Simulation summary

According to r2SCAN, interstitial H in non-crystalline In-Ga oxide of metal ratio In:Ga = 2:1 (remark: a learned potential made the glass; not checked against measurements; some of its traps are shallow in r2SCAN, and may ionise in a larger cell) has a standard deviation over sites of the energy as a hydroxyl beside two trapped electrons less that as a hydride (charge -1) of 0.42 eV.

According to HSE06, interstitial H in non-crystalline Ga-Zn oxide of metal ratio Ga:Zn = 2:1 (remark: a learned potential made the glass; not checked against measurements; some of its traps are shallow in r2SCAN, and may ionise in a larger cell) has a standard deviation over sites of the energy as a hydroxyl beside two trapped electrons less that as a hydride (charge -1) of 0.40 eV.

According to HSE06, hydrogen interstitial (H_i) in a-In-Ga-Zn-O with In:Ga:Zn = 1:2:1 (remark: a learned potential made the glass; not checked against measurements; some of its traps are shallow in r2SCAN, and may ionise in a larger cell) has a standard deviation over sites of the energy as a hydroxyl beside two trapped electrons less that as a hydride (charge -1) of 0.33 eV.